- MoNbSe4 (#160), 1/1 SL: r2SCAN+D3(BJ) density of states within about 0.4 eV of the Fermi level 0.390 states/eV per atom
- HgAsP (R3m): DFT (PBEsol) density of states within about 0.4 eV of the Fermi level 0.091 states/eV per atom
- ZrHfTeSe (#6), 2/2 SL: hybrid DFT (HSE06) density of states within about 0.4 eV of the Fermi level 0.276 states/eV per atom
- PtNbSe3Te (#156): WC density of states within about 0.4 eV of the Fermi level 0.380 states/eV per atom
- WMo (#129), 2/2 SL: DFT (PBEsol) density of states within about 0.4 eV of the Fermi level 0.586 states/eV per atom, shear modulus (Hill average) 140.1 GPa, Young's modulus (Hill average) 364.0 GPa, Poisson's ratio (Hill average) 0.299, longitudinal speed of sound in a polycrystal 5.713 km/s, transverse speed of sound in a polycrystal 3.058 km/s
- SnCuU (#194): hybrid DFT (HSE06) density of states within about 0.4 eV of the Fermi level 0.502 states/eV per atom, spin polarisation near the Fermi level 13.46 %, largest spin moment on one atom 2.403 μB
- CdAuSc2 (#123): hybrid DFT (HSE06) density of states within about 0.4 eV of the Fermi level 0.517 states/eV per atom, highest zone-centre vibration of the computed cell 234.1 cm⁻¹
- Mo2RhCo (Pmmn): DFT (r2SCAN) density of states within about 0.4 eV of the Fermi level 0.907 states/eV per atom
- NiCoPt6Fe4 (#123), 1/1 SL: r2SCAN+rVV10 density of states within about 0.4 eV of the Fermi level 0.735 states/eV per atom, spin polarisation near the Fermi level -58.73 %, largest spin moment on one atom 3.281 μB
- Sn4AuNi (#123): DFT (LDA) density of states within about 0.4 eV of the Fermi level 0.461 states/eV per atom
- Ga4Co2Mg2SrBa (#123), 2/2 SL: DFT (r2SCAN) density of states within about 0.4 eV of the Fermi level 0.534 states/eV per atom
- Pd2FeMg (#47): TPSS (remark: not the ground state) density of states within about 0.4 eV of the Fermi level 0.616 states/eV per atom, spin polarisation near the Fermi level -61.77 %, largest spin moment on one atom 3.194 μB
- GaAl2WTiHf (#10), 2/2 SL: DFT (LDA) density of states within about 0.4 eV of the Fermi level 0.684 states/eV per atom
- Sn4S4Se3Te (#156): DFT (LDA) density of states within about 0.4 eV of the Fermi level 0.175 states/eV per atom
- tetragonal molybdenum monoboride: hybrid DFT (HSE06) density of states within about 0.4 eV of the Fermi level 0.279 states/eV per atom
- In4RhPt (#123), 1/1 SL: hybrid DFT (HSE06) density of states within about 0.4 eV of the Fermi level 0.347 states/eV per atom
- NiAs-type CuSn: PBEsol+SOC density of states within about 0.4 eV of the Fermi level 0.330 states/eV per atom
- D023 titanium trialuminide: DFT (r2SCAN) density of states within about 0.4 eV of the Fermi level 0.329 states/eV per atom
- Ir4W (#87): vdW-DF-C09 density of states within about 0.4 eV of the Fermi level 0.864 states/eV per atom
- Ir6NbTa (#187), 1/1 SL: LAK density of states within about 0.4 eV of the Fermi level 0.346 states/eV per atom
- Ni4Si (Cmmm): DFT (PBEsol) density of states within about 0.4 eV of the Fermi level 1.086 states/eV per atom
- Ni2CoMo (#123): DFT (PBEsol) density of states within about 0.4 eV of the Fermi level 1.295 states/eV per atom
- TiSnSe2S2 (Cm), 1 + 1 superlattice: DFT (LDA) density of states within about 0.4 eV of the Fermi level 0.321 states/eV per atom
- Mo4Co2CuNi (Pmm2), 1 + 1 superlattice: TM density of states within about 0.4 eV of the Fermi level 0.834 states/eV per atom